First-principles data

| Formula | System | Functional | Distance between Ta and its nearest C neighbour [Å] | Ta–C stretching force constant for the nearest C atom [eV/Å²] | Radial distance R of the 2 nearest Si atoms from Ta [Å] | Ta–Si bond-stretching force constant (2 nearest Si neighbours) [eV/Å²] | 2nd to 5th shortest Ta–C interatomic distance [Å] | k_stretch(Ta–C) for the 2nd–5th closest C atoms to Ta [eV/Å²] |
|---|---|---|---|---|---|---|---|---|
| zinc blende silicon carbide | Ta at an interstitial site (Taᵢ), defect charge of +3 | r²SCAN | 1.88 | 29.1 | 2.25 | 20.8 | 2.30 | 6.1 |